| crystal | case | theory | remark | dissociation energy at 0 K [eV] |
|---|---|---|---|---|
| gas-phase release of a singly charged chlorine cation from ZnCl(NSi2H6)⁺ to form Zn(NSi2H6) | - | ωB97M-V//ωB97X-D3(BJ) | not checked against measurements | 8.36 |
| gas-phase release of a singly charged chlorine cation from POCl3⁺ to form POCl2 | - | ωB97M-V//ωB97X-D3(BJ) | not checked against measurements | 5.70 |
| reaction WCl3(OH)⁺(g) → WCl3⁺(g) + OH(g) | - | ωB97M-V//ωB97X-D3(BJ) | not checked against measurements; a ground state's spin is unsure | 4.69 |
| gas-phase bond cleavage in VOCl2⁻ yielding VCl2 + O⁻ | - | ωB97M-V//ωB97X-D3(BJ) | not checked against measurements; unsure, as CCSD(T) disagrees | 6.99 |
| gas-phase dissociation Ni(MeCp)H⁺ → Ni(MeCp)⁺ + H | - | ωB97M-V//ωB97X-D3(BJ) | not checked against measurements; a ground state's spin is unsure | 1.86 |
| gas-phase dissociation GeMeI2⁺ → GeMeI + I⁺ | - | ωB97M-V//ωB97X-D3(BJ) | not checked against measurements | 4.44 |
| gas-phase dissociation SiF3(NHtBu)⁻ → SiF2(NHtBu)⁻ + F | - | ωB97M-V//ωB97X-D3(BJ) | not checked against measurements; the ion is at best metastable; a dipole-bound anion wouldn't show in this basis | 4.34 |
| gas-phase dissociation SiF3(OMe)⁺ → SiF3⁺ + OCH3 | - | ωB97M-V//ωB97X-D3(BJ) | not checked against measurements | 3.25 |
| gas-phase dissociation Si(OMe)(OEt)⁻ → Si(OMe)⁻ + OEt | - | ωB97M-V//ωB97X-D3(BJ) | not checked against measurements; a structure keeps a stray imaginary mode; more diffuse functions might bind the anion more; the ion is at best metastable | 4.10 |
| gas-phase bond cleavage in NiBr(NH2)⁻ yielding Ni(NH2) + Br⁻ | - | ωB97M-V//ωB97X-D3(BJ) | not checked against measurements | 2.42 |
| gas-phase release of a singly charged iodine cation from SiClI2⁺ to form SiClI | - | ωB97M-V//ωB97X-D3(BJ) | not checked against measurements | 4.26 |
| reaction SiF2Br2⁺(g) → SiFBr2⁺(g) + F(g) | - | ωB97M-V//ωB97X-D3(BJ) | not checked against measurements | 3.55 |
| gas-phase release of a singly charged chlorine cation from RuCl3(NH2)⁺ to form RuCl2(NH2) | - | ωB97M-V//ωB97X-D3(BJ) | not checked against measurements | 6.45 |
| unimolecular decomposition Si2H5Cl⁻ → H + SiH2ClSiH2⁻ in vacuum | parent molecule: chlorodisilane | ωB97M-V//ωB97X-D3(BJ) | not checked against measurements | 1.67 |
| the gas-phase dissociation VOBr2⁻ → VOBr⁻ + Br | - | ωB97M-V//ωB97X-D3(BJ) | not checked against measurements; unsure, as CCSD(T) disagrees | 4.53 |
| gas-phase dissociation Hthd⁻ → (CH3)2CC(OH)CHC(O)C(CH3)3 + CH3⁻ | parent molecule: 2,2,6,6-tetramethyl-3,5-heptanedione (enol) | ωB97M-V//ωB97X-D3(BJ) | not checked against measurements; more diffuse functions might bind the anion more; the ion is at best metastable; a dipole-bound anion wouldn't show in this basis | 3.11 |
| gas-phase dissociation GaH3(NCMe)⁻ → GaH2(NCMe) + H⁻ | NCMe: acetonitrile | ωB97M-V//ωB97X-D3(BJ) | not checked against measurements | 2.92 |
| reaction ZrCl4(AsH3)⁺(g) → ZrCl4(g) + AsH3⁺(g) | - | ωB97M-V//ωB97X-D3(BJ) | not checked against measurements | 0.45 |
| gas-phase dissociation IrCp(C2Me2)⁻ → Ir(C2Me2)⁻ + Cp | C2Me2: 2-butyne | ωB97M-V//ωB97X-D3(BJ) | not checked against measurements; a ground state's spin is unsure | 4.34 |
| the gas-phase dissociation ScCl2(NEtMe)⁺ (rearranged) → ScCl2 + NEtMe⁺ (rearranged) | - | ωB97M-V//ωB97X-D3(BJ) | not checked against measurements | 1.03 |
| TaI4⁺ + I dissociation channel of the isolated, rearranged TaI5⁺ ion | - | ωB97M-V//ωB97X-D3(BJ) | not checked against measurements | 0.30 |
| unimolecular decomposition HfCl3(O2CH)⁻ → Cl + HfCl2(O2CH)⁻ in vacuum | - | ωB97M-V//ωB97X-D3(BJ) | not checked against measurements | 5.02 |
| gas-phase dissociation C5F12⁺ → n-C3F7⁺ + C2F5 | parent molecule: perfluoropentane | ωB97M-V//ωB97X-D3(BJ) | not checked against measurements | 0.93 |
| gas-phase bond cleavage in NiHCl⁻ yielding NiCl + H⁻ | - | ωB97M-V//ωB97X-D3(BJ) | not checked against measurements; an electronic state is unsure | 4.10 |